Simulation summary

We ran DD-RSH-CAM on Sb substituting for Te (Sb_Te) in Mg3CdTe4 [P-43m] (alloy with an ordered atomic arrangement) and found that its nearest-neighbor Sb-Te distance (charge state +3) is 2.83 Å, its Sb displacement from the ideal lattice site, charge state +3 is 1.58 Å, its nearest-neighbor Sb-Te distance (charge state +2) is 2.83 Å, its Sb displacement from the ideal lattice site, charge state +2 is 1.10 Å, its nearest-neighbor Sb-Mg distance (charge state +1) is 2.76 Å and its Sb displacement from the ideal lattice site, charge state +1 is 0.73 Å.